| crystal | space group | case | method | result |
|---|---|---|---|---|
| MgAg2TiSe4 | I-4 | - | PET-OMat-S (machine-learned potential) | volume 27 Å³/atom |
| Sr3MoO6 | C2/m | -2.25% [010] uniaxial strain, lateral dimensions fixed | GW (G0W0 from r2SCAN) | calculated smallest direct gap 4.201 eV |
| Ca3TaTi2O9 | P-3m1 | - | MS-B86bl | density of states within about 0.4 eV of the Fermi level 0.192 states/eV per atom |
| In2SiO | I-42d | - | PBEsol | energy of formation -0.4 eV/atom |